Task: estimate the PBE+D3(BJ) result for Te<sub>3</sub>O<sub>4</sub> (space group #47) (at p = 8 GPa).
Answer: calculated smallest direct gap 0.664 eV

Q: What does DFT (PBEsol) give for fluorite-type cobalt disilicide (space group #225) (+1% [111] uniaxial strain)?
A: The lattice constant a is 5.321 Å, the density is 5.076 g/cm³, the mean distance to the nearest neighbour is 2.301 Å, the shortest distance from Co to its first shell of neighbours is 2.301 Å, the longest distance from Co to its first shell of neighbours is 2.313 Å and the mean transverse strain is -0.273 %.
As measured, unstrained CoSi2 (CaF2 type, Fm-3m) has a density of 4.92 g/cm³. As measured, unstrained CoSi2 (fluorite, Fm-3m) has a = 5.36 Å (298 K).

Q: What does rVV10 give for MoPI (space group #187) (at p = 6 GPa)?
A: The calculated band gap is 0.00 eV.

Q: What does r2SCAN+rVV10 give for BiRhO<sub>2</sub>S (space group #99)?
A: The density of states within about 0.2 eV of the Fermi level is 0.354 states/eV per atom.